{"compound": "a stack of amorphous Al2O3 between TiN(001) electrodes", "system": "interface 2", "method": "r²SCAN", "remark": "one small model of the interface", "n_N-Al (areal density of electrode-to-oxide bonds) [per nm²]": 6.0, "arithmetic mean of the N-Al bond lengths linking the electrode to the oxide [Å]": 2.03, "n_Ti-O (areal density of electrode-to-oxide bonds) [per nm²]": 10.3, "arithmetic mean of the Ti-O bond lengths linking the electrode to the oxide [Å]": 2.15}